First-principles data

Q: What does r²SCAN give for O9PbUV2 (P2_1/c)?
A: The nearest neighbours (V–O) is 1.65 Å, the nearest neighbours (U–O) is 1.79 Å and the nearest neighbours (Pb–O) is 2.40 Å.

Q: What does r²SCAN give for RhIrIn4 (P4/mmm)?
A: The mean Bader charge (Rh) is -0.79 e, the mean Bader charge (Ir) is -1.20 e and the mean Bader charge (In) is 0.50 e.

Task: estimate the r2SCAN+SOC result for GaMo3S6 (Imm2).
Answer: r2SCAN gap with the coupling 1.03 eV

Q: What does r²SCAN give for F9K3SnZn2 (P-3m1)?
A: The electrons per atom (filled shells, Sn 5p) is 0.7, the band centre from the valence band top (filled shells, Sn 5p) is -5.20 eV, the electrons per atom (filled shells, F 2p) is 5.7 and the band centre from the valence band top (filled shells, F 2p) is -4.35 eV.

Q: What does GW (G0W0 from r2SCAN) give for IrO6Y2 (P2_1/c)?
A: The computed least direct gap is 1.56 eV, the quasiparticle weight at valence top is 0.69 and the quasiparticle weight at conduction bottom is 0.70.

Q: What does r²SCAN give for Ca4In3Mg (R-3m)?
A: The wavelength (dip in reflectance) is 610 nm and the reflectance (dip in reflectance) is 52 %.

Task: estimate the r2SCAN+U+rVV10 result for Cl8Co2Rh (C2/m).
Answer: states at the Fermi level 0.19 per eV per atom

Task: estimate the r²SCAN result for Y3CuS2 (Immm).
Answer: permittivity at 633 nm (ε1) 1.1 and permittivity at 633 nm (ε2) 10

Q: What does r2SCAN+U give for CsMnN3O6 (R3)?
A: The nearest neighbours (N–O) is 1.24 Å, the nearest neighbours (Mn–O) is 2.30 Å and the nearest neighbours (Cs–O) is 3.10 Å.

Task: estimate the r²SCAN result for Rh4Si3Sr (P4/mmm).
Answer: states at the Fermi level per eV per atom of its element (Sr 4d) 0.28, states at the Fermi level per eV per atom of its element (Rh 4d) 0.31 and states at the Fermi level per eV per atom of its element (Si 3p) 0.24

Q: What does r²SCAN give for CuNiSn4 (P4/mmm)?
A: The nearest neighbours (Ni–Sn) is 2.72 Å and the nearest neighbours (Cu–Sn) is 2.76 Å.

Q: What does r²SCAN give for Ni9Sn2S2 (I-4m2)?
A: The interband ε2 (0.5 eV) is 56, the interband ε2 (0.75 eV) is 63, the interband ε2 (1 eV) is 51, the interband ε2 (1.25 eV) is 43, the interband ε2 (1.5 eV) is 35 and the interband ε2 (2 eV) is 17.